Computed values

NaBeAs [No. 194] by QSGW with the vertex -> band gap by QSGW with the vertex 2.64 eV, least direct gap by QSGW with the vertex 2.81 eV